r2SCAN + T-matrix and Boltzmann transport gives Mn on Si's site in 3C-SiC (F-43m) (charge +1, 2 unpaired electrons, no free-carrier scattering, 1e20 defects/cm³) (remark: this method missed its lab check on dopants that give free carriers; leaves out scattering by the defect's spin or reorientation) a mean phonon-defect scattering rate from the mass change alone (2 THz) of 0.065 ns⁻¹, a mean phonon-defect scattering rate from the mass change alone (3 THz) of 0.39 ns⁻¹, a mean phonon-defect scattering rate from the mass change alone (4 THz) of 1.6 ns⁻¹, a mean phonon-defect scattering rate from the mass change alone (6 THz) of 19 ns⁻¹, a mean phonon-defect scattering rate from the mass change alone (8 THz) of 95 ns⁻¹ and a mean phonon-defect scattering rate from the mass change alone (12 THz) of 40 ns⁻¹.